B2 YIn(211) surface
functional: DFT (PBE)
WF: 3.32 eV

RaPtSi(110) surface in #198
functional: r2SCAN meta-GGA
WF: 2.00 eV

CeRuB2(101) surface in #62
functional: DFT (PBE)
WF: 2.55 eV

Ce2BiN2 in I4/mmm, (001) surface
functional: r2SCAN meta-GGA
WF: 4.99 eV

BaSi(010) surface in #63
functional: DFT (PBE)
WF: 1.66 eV

Ba3BiO in Pm-3m, (110) surface
functional: r2SCAN+rVV10
WF: 2.57 eV

CaCuSb(10-12) surface in #194
functional: r2SCAN+rVV10
WF: 3.51 eV

CsCu4Sb2 in P63/mmc, (0001) surface
functional: r2SCAN+rVV10
WF: 1.57 eV